First-principles data

## SnCuAu2 [Pm]
DFT-PBEsol results
bulk elastic modulus: 84 GPa

## Sn2Cu5Au [Amm2]
DFT-PBEsol results
bulk elastic modulus: 125 GPa

## CeAg2CsCl6 [R3]
MACE-MPA-0 (machine-learned potential) results
bulk elastic modulus: 19 GPa

## AuAg3Se2 [R32]
PET-OMat-S (machine-learned potential) results
bulk elastic modulus: 39 GPa

## GaAl5Mg2Ba2 [C222]
DFT-PBEsol results
remark: doubtful: it relaxed to a cell whose proportions differ from the given one's by over 8%
bulk elastic modulus: 48 GPa

## PNO2F6 [C2/m]
SevenNet-l3i5+D3(BJ) (machine-learned potential) results
remark: doubtful: it relaxed to a cell whose proportions differ from the given one's by over 8%
bulk elastic modulus: 20 GPa

## NiZrSi [I4/mmm]
DFT-PBEsol results
bulk elastic modulus: 170 GPa

## WSnS4 [P2/m]
optB88-vdW results
bulk elastic modulus: 39 GPa

## Sc2Cu2STe3 [C2]
MACE-MPA-0 (machine-learned potential) results
bulk elastic modulus: 46 GPa

## Co9Ti2Ta [P-3m1]
EAM (force field) results
bulk elastic modulus: 171 GPa

## ZnNa2SiSe2S2 [C2]
MACE-MPA-0 (machine-learned potential) results
bulk elastic modulus: 29 GPa

## Ni4CaSiP2 [P4/mmm]
DFT-PBEsol results
bulk elastic modulus: 150 GPa

## In2ScY2 [Immm]
SevenNet-l3i5 (machine-learned potential) results
remark: doubtful: it relaxed to a cell whose proportions differ from the given one's by over 8%
bulk elastic modulus: 59 GPa

## SnHf2SSe5 [P3m1]
rVV10 results
bulk elastic modulus: 35 GPa

## Cs2Ag2HfSeS3 [P1]
MACE-MPA-0 (machine-learned potential) results
bulk elastic modulus: 23 GPa

## Sr4TeS3 [Pm-3m]
PET-OMat-S+D3(BJ) (machine-learned potential) results
bulk elastic modulus: 46 GPa

## Al2Ga3InP4As2 [Cm]
SevenNet-l3i5+D3(BJ) (machine-learned potential) results
bulk elastic modulus: 73 GPa

## WPt [Pmma]
DFT-PBEsol results
bulk elastic modulus: 328 GPa

## AuPtLaAg [R3m]
DFT-PBEsol results
bulk elastic modulus: 96 GPa

## AuInI2 [C2/m]
PBEsol+D3(BJ) results
bulk elastic modulus: 22 GPa

## Ag6Au2Te3Se [R3]
PET-OMat-S (machine-learned potential) results
bulk elastic modulus: 42 GPa

## V (vanadium) [Pm-3n]
DFT-PBEsol results
bulk elastic modulus: 197 GPa
measured: V (Im-3m): bulk modulus = 158 GPa

## Al2Pd [P-62m]
DFT-PBEsol results
bulk elastic modulus: 131 GPa

## AgCaAsS4 [I-4]
MACE-MPA-0 (machine-learned potential) results
bulk elastic modulus: 21 GPa